Simulation summary

We ran r²SCAN on the (11-20) surface plane of GaTe (#160) and found that its surface energy γ is 0.56 J/m². When the (130) surface plane of CsAlSe2 (#15) is calculated with r²SCAN, the surface energy γ is 0.17 J/m². We ran r²SCAN on the (20-23) surface plane of Ti3N (#194) and found that its surface energy γ is 2.23 J/m². We ran r²SCAN on the (001) surface plane of K3Ta4N8 (#81) and found that its surface energy γ is 1.33 J/m². When the (021) surface of KZn4P3 (Cmcm) is calculated with r²SCAN, the surface energy γ is 0.50 J/m². When the (10-11) surface plane of Sc15VFeRu8Pt7 (#160) is calculated with r²SCAN, the surface energy γ is 1.90 J/m². We ran r²SCAN on the (310) surface of Ca3Y3Al2 (Im-3m) and found that its surface energy γ is 0.86 J/m². We ran r²SCAN on the (20-21) surface plane of Ni9RuCu2 (#164) and found that its surface energy γ is 2.07 J/m².